Q: What does DFT-HSE06 give for Ra4Hf3TiO12 (P4/mmm) (carriers: holes)?
A: The hole mass in HSE06, in the lightest direction is 1.02 mₑ, the hole mass in HSE06, in the heaviest direction is 3.46 mₑ, the assured density-of-states mass of the holes in HSE06 is 1.23 mₑ, the complexity factor of the holes in HSE06 is 0.9, the assured complexity factor of the holes in HSE06 is 0.9 and the least vertical distance from the holes' band to the next, near its edge, in HSE06 is 0.03 eV.

Q: What does DFT-HSE06 give for AgZnGaS$_3$ (I$\bar{4}$2d, no. 122) (carriers: holes)?
A: The hole mass in HSE06, in the lightest direction is 1.31 mₑ, the hole mass in HSE06, in the heaviest direction is 1.45 mₑ, the assured density-of-states mass of the holes in HSE06 is 1.52 mₑ, the complexity factor of the holes in HSE06 is 1.2, the assured complexity factor of the holes in HSE06 is 1.2 and the least vertical distance from the holes' band to the next, near its edge, in HSE06 is 0.03 eV.

Q: What does DFT-HSE06 give for Ga$_2$BiP (I$\bar{4}$2d, no. 122) (carriers: holes)?
A: The hole mass in HSE06, in the lightest direction is 0.17 mₑ, the hole mass in HSE06, in the heaviest direction is 0.37 mₑ, the assured density-of-states mass of the holes in HSE06 is 0.24 mₑ, the complexity factor of the holes in HSE06 is 0.8, the assured complexity factor of the holes in HSE06 is 0.8 and the least vertical distance from the holes' band to the next, near its edge, in HSE06 is 0.13 eV.

Task: estimate the DFT-HSE06 result for chalcopyrite BeGeAs$_2$ (carriers: holes).
Answer: hole mass in HSE06, in the lightest direction 0.34 mₑ, hole mass in HSE06, in the heaviest direction 0.37 mₑ, assured density-of-states mass of the holes in HSE06 0.41 mₑ, complexity factor of the holes in HSE06 1.3, assured complexity factor of the holes in HSE06 1.3 and least vertical distance from the holes' band to the next, near its edge, in HSE06 0.03 eV

Q: What does DFT-HSE06 give for pre-perovskite lead titanate (carriers: holes)?
A: The hole mass in HSE06, in the lightest direction is 0.85 mₑ, the hole mass in HSE06, in the heaviest direction is 2.41 mₑ, the assured density-of-states mass of the holes in HSE06 is 1.11 mₑ, the complexity factor of the holes in HSE06 is 1.0, the assured complexity factor of the holes in HSE06 is 1.0 and the least vertical distance from the holes' band to the next, near its edge, in HSE06 is 0.71 eV.

Q: What does DFT-HSE06 give for half-Heusler TiNiSn (F-43m) (carriers: holes)?
A: The hole mass in HSE06, in the lightest direction is 1.27 mₑ, the hole mass in HSE06, in the heaviest direction is 1.27 mₑ, the assured density-of-states mass of the holes in HSE06 is 3.86 mₑ, the complexity factor of the holes in HSE06 is 5.3, the assured complexity factor of the holes in HSE06 is 5.3 and the least vertical distance from the holes' band to the next, near its edge, in HSE06 is 0.00 eV.

Q: What does DFT-HSE06 give for phoenicochroite (basic lead chromate) (carriers: holes)?
A: The hole mass in HSE06, in the lightest direction is 1.08 mₑ, the assured density-of-states mass of the holes in HSE06 is 3.84 mₑ, the complexity factor of the holes in HSE06 is 3.2, the assured complexity factor of the holes in HSE06 is 3.2 and the least vertical distance from the holes' band to the next, near its edge, in HSE06 is 0.34 eV.

Q: What does DFT-HSE06 give for AgAsO$_2$ (Pbca, no. 61) (carriers: holes)?
A: The hole mass in HSE06, in the lightest direction is 3.50 mₑ, the hole mass in HSE06, in the heaviest direction is 20.11 mₑ, the assured density-of-states mass of the holes in HSE06 is 5.85 mₑ, the complexity factor of the holes in HSE06 is 2.1, the assured complexity factor of the holes in HSE06 is 1.5 and the least vertical distance from the holes' band to the next, near its edge, in HSE06 is 0.00 eV.